cubic PtAl (space group No. 198), unsupported Ø 1.2 nm nanowire with [100] axial orientation, made, 38 atoms/cell, cell formula Al19Pt19, 300 K, I ∥ wire axis / PBEsol on rescaled r2SCAN geometries (remark: not checked against measurements) / ballistic conductance: 3.48 G₀ / conductance per unit cross-section in the ballistic limit: 0.239 ×10¹⁵ S/m² / ratio of ballistic conductance per cross-sectional area to that of the bulk: 1.15 / electrical conductivity normalized to the bulk value for the same constant relaxation time: 0.446
oxygen vacancy in amorphous In–Ga–Zn–O (In:Ga:Zn = 5:1:6), N = 162 atoms, sample 4, EF − E_CBM = 0, with respect to ½O2 / HISS (remark: a learned potential made the glass; not checked against measurements; corrected for the glass's own relaxation) / formation energy E^f[X^q] of the lowest-energy site, q = +2: 3.24 eV / formation energy E^f[X^q] of the lowest-energy site, q = 0: 3.27 eV